Calculated properties

trigonal ordered LiSr1.5Ca0.5YMg5N6 (P3m1) by a fit to the RPA's screening (on r2SCAN's bands) => reciprocal screening length 1.31 Å⁻¹
NiIr2Sn3 (Cmmm) by r²SCAN => mass per unit volume 11.67 g/cm^3, formation energy ΔE_cp relative to the most competing phases 49 meV atom⁻¹, crystal binding energy relative to isolated atoms 4.99 eV atom⁻¹, electronic density of states at the Fermi level N(E_F) 0.32 per eV per atom
hexagonal Cu2SiO3 (P6/mmm) by HSE06 => theoretical minimum direct band gap 3.39 eV, mass per unit volume 1.52 g/cm^3, formation energy ΔE_cp relative to the most competing phases 69 meV atom⁻¹
hexagonal YPt (P6_3/mmc) by PBEsol => theoretical bandgap 0.00 eV
triclinic TlAg31O16N16S8 (P1) by r2SCANh => magnetic moment 0.00 Bohr magnetons per atom
orthorhombic Sr4Bi2Se (Pbam) by r²SCAN => magnetic moment 0.00 Bohr magnetons per atom
trigonal SrVTeO6 (P312) by HSE06 => theoretical bandgap 3.00 eV
monoclinic ZnGa4SnSi3O15 (P2_1/m) by HSE06 => enthalpy of formation -2.20 eV atom⁻¹